[ωB97M-V//ωB97X-D3(BJ)] gas-phase elimination of an atomic oxygen anion from PO2Cl⁻ to leave POCl (remark: not checked against measurements): dissociation energy at 0 K = 5.41 eV
[PBEsol ΔSCF on r2SCAN geometries] Si, Ta_{Si}, charge +1, atom: Si with 4 Si at 2.36 to 2.43 Å and 1 Ta at 3.16 Å, 3.2 Å from the defect (remark: such values missed their lab check; one k-point can split like atoms by about 0.3 eV; the frozen core may make Si's shifts 10 to 20% too large): Si 2p BE shift vs. pristine crystal = 0.43 eV